[r2SCAN] vanadium monosulfide (VS) (P63/mmc), neutral vanadium vacancy, in the vanadium-rich limit: formation energy = 1.75 eV
[r2SCAN] CsRbZn8Sb2Te6O32 (P2): net spin moment = 0.00 μB/atom
[HSE06] aluminum vanadate (AlVO4) (I-43d): calculated band gap = 5.21 eV
[r²SCAN+U] Cr7IrTa8O32 (P1): modulus of elasticity in shear = 108 GPa, Young's modulus of elasticity = 279 GPa
[r²SCAN+rVV10] CaNi8Zn11Ge4 (Imm2): mass per unit volume = 7.87 g/cm³, signed distance to the hull of all other phases (positive above) = 78 meV atom⁻¹, cohesive energy (E_coh) = 3.40 eV/atom, Fermi-level density of states = 0.31 per eV per atom
[r²SCAN+rVV10] ZnBeTe2(102) slab (I-42d): specific surface energy = 0.50 J m⁻²
[r2SCAN] La2BN3 (Cmcm): modulus of elasticity in shear = 53 GPa, Young's modulus of elasticity = 141 GPa
[r2SCAN] Ta2Co3Si2 (R3m): B0 = 224 GPa
[r2SCAN] La2Y68Hf3Mo11O144 (P-1): atomic volume = 13.5 A^3/atom
[PBEsol, with faces that a learned potential relaxed and DFT didn't] La3Pd3Pb2 (P63/mcm), face: (0 0 1): energy of formation of a 5 nm nanocrystal based on surface slabs optimised with an ML potential instead of DFT = -0.426 eV/atom
[r2SCAN] Ni12Cu4Zn6PbBi2 (P4/mmm): atomic volume = 13.7 A^3/atom
[r2SCAN] LaPb6Bi (Fm-3m): atomic volume = 31.1 A^3/atom